Formula  System  Theory  Remark  Result
bare AlN(101̄0) surface  ordered monolayer of the carboxylic acid C3H6O2 (R-COOH → RCOO* + H*, R = ethyl, H* on a surface anion), 4.32 molecules per nm², 2 per cell  optB88-vdW on rev-vdW-DF2 geometries  this kind of calculation missed its lab check; such changes were mostly too negative  change in work function on coating (the step in the vacuum level, with no band bending) -0.89 eV
pristine (1̄11) facet of monoclinic-phase ZrO₂  ordered monolayer of the thiol C11H25NS (R-SH → RS* + H*, R = 11-aminoundecyl, H* on a surface anion), 4.51 molecules per nm², 2 per cell  r2SCAN+rVV10 on rev-vdW-DF2 geometries  this kind of calculation missed its lab check; such changes were mostly too negative; protons moved, so the layer isn't quite the equation's product  change in work function on coating (the step in the vacuum level, with no band bending) -0.27 eV
pristine Ag(111)  ordered monolayer of the amine C18H39N (R-NH2 → RNH2*, R = octadecyl), 5.56 molecules per nm², 2 per cell  BEEF-vdW on rev-vdW-DF2 geometries  this kind of calculation missed its lab check; such changes were mostly too negative; not every molecule is bonded to the surface  change in work function on coating -1.77 eV
hexagonal La₂O₃, clean (0001) surface  ordered monolayer of the sulfonic acid C18H38O3S (R-SO3H → RSO3* + H*, R = octadecyl, H* on a surface anion), 2.99 molecules per nm², 2 per cell  r2SCAN+rVV10 on rev-vdW-DF2 geometries  this kind of calculation missed its lab check; such changes were mostly too negative; includes a rearrangement of the surface  change in work function on coating (the step in the vacuum level, with no band bending) -0.82 eV